Simulation summary

Formula	Space group	System	Theory	Remark	ΔE<sub>sub</sub> [eV]
GaSc<sub>3</sub>O<sub>6</sub>	R-3, No. 148	zirconium replacing scandium (ZrSc) (site 1 of 2), 1 in 12	PET-OMat-S (machine-learned potential)	-	0.18
In<sub>2</sub>GaSbAs<sub>2</sub>	P3m1, No. 156	tin replacing arsenic (SnAs) (next to 3 Ga and 1 In), 1 in 8	GGA-PBEsol	-	0.53
PdPb<sub>2</sub>	I4/mcm, No. 140	nickel replacing palladium (NiPd), 1 in 8	GGA-PBE	-	0.97
parascandolaite (KMgF<sub>3</sub>)	-	cesium replacing potassium (CsK), 1 in 7	DFT-LDA	doubtful: it includes the strain energy of another functional's geometry	0.58
AlBN<sub>2</sub>	P3m1, No. 156	germanium replacing aluminum (GeAl), 1 in 9	PET-OMat-S (machine-learned potential)	-	3.10
Ba<sub>2</sub>Fe<sub>4</sub>S<sub>3</sub>Se<sub>3</sub>	Amm2, No. 38	bromine replacing selenium (BrSe) (4-fold site), 1 in 6	GGA-PBEsol	doubtful	1.84
altaite (PbTe)	-	bismuth replacing lead (BiPb), 1 in 16	GGA-PBEsol	doubtful	0.64
ordered Cd<sub>0.4</sub>Zn<sub>0.6</sub>O	Cm, No. 8	chlorine replacing oxygen (ClO) (site 2 of 5), 1 in 15	GGA-PBE	-	1.09